* CaScCuS2Te in No. 63, neutral V_Cu center, 36-atom host supercell, chemical potentials taken from the elemental phases: DFT-r2SCAN formation energy E_f 0.32 eV
* Ba3LaS4 in No. 13, neutral V_Ba center (site 3 of 3), 32-atom host supercell, chemical potentials taken from the elemental phases: TM (remark: doubtful: it includes the strain energy of another functional's geometry) formation energy E_f 3.00 eV
* Ru3Ir2Cu2Al3 in No. 2, neutral V_Ru center (8-fold site), 30-atom host supercell, chemical potentials taken from the elemental phases: r²SCAN+D3(BJ) (remark: doubtful: it includes the strain energy of another functional's geometry) formation energy E_f 1.18 eV
* Sr4GeSeI2 in P2/m, neutral Se vacancy, 32-atom cell, from the pure elements: DFT-HSE06 (remark: doubtful: it includes the strain energy of another functional's geometry) formation energy E_f 4.72 eV
* Ga6N2P3As in No. 156, neutral V_Ga center (next to 3 N and 1 P), 48-atom host supercell, chemical potentials taken from the elemental phases: MACE-MPA-0 (machine-learned potential) formation energy E_f 2.67 eV
* In3GaAlSb5 in No. 44, neutral V_Sb center (site 4 of 5), 30-atom host supercell, chemical potentials taken from the elemental phases: r²SCAN+D3(BJ) formation energy E_f 2.77 eV
* Ga4Al3As7 in No. 44, neutral V_Ga center (site 2 of 4), 28-atom host supercell, chemical potentials taken from the elemental phases: DFT-HSE06 (remark: doubtful: it includes the strain energy of another functional's geometry) formation energy E_f 4.36 eV
* HfZrS3Te in No. 10, neutral V_Hf center (12-fold site), 24-atom host supercell, chemical potentials taken from the elemental phases: optB88-vdW (remark: doubtful: it includes the strain energy of another functional's geometry) formation energy E_f 5.32 eV
* SrVZnF6 in No. 149, neutral vanadium self-interstitial, 27-atom host supercell, chemical potentials taken from the elemental phases: DFT-HSE06 (remark: doubtful: it includes the strain energy of another functional's geometry) formation energy E_f 1.87 eV
* Mo2GaB in No. 194, neutral B_Ga center, 32-atom host supercell, chemical potentials taken from the elemental phases: DFT-PBEsol formation energy E_f 1.79 eV
* MgScPt4Si2 in No. 38, neutral V_Si center (6-fold site), 24-atom host supercell, chemical potentials taken from the elemental phases: DFT-HSE06 (remark: doubtful: it includes the strain energy of another functional's geometry) formation energy E_f 2.64 eV
* Ti6TaAlC4 in No. 187, neutral V_Ti center (site 2 of 3), 48-atom host supercell, chemical potentials taken from the elemental phases: SevenNet-l3i5 (machine-learned potential) formation energy E_f 4.60 eV
* Cu4Zn3 in No. 139, neutral V_Cu center (next to 8 Cu and 6 Zn), 35-atom supercell, Zn-rich conditions: PET-OMAD-S (machine-learned potential) formation energy E_f 0.36 eV
* HfZrSn2S8 in C2/m, neutral Hf-on-Sn antisite, 24-atom cell, from the pure elements: DFT-PBEsol formation energy E_f -3.65 eV
* Ce4Rh12Si in Im-3m, neutral Ce vacancy, 34-atom cell, from the pure elements: r²SCAN+rVV10 formation energy E_f 5.99 eV
* Hf2Se3Te in Cm, neutral Cu interstitial, 36-atom cell, from the pure elements: r²SCAN+rVV10 (remark: doubtful: it includes the strain energy of another functional's geometry) formation energy E_f 0.68 eV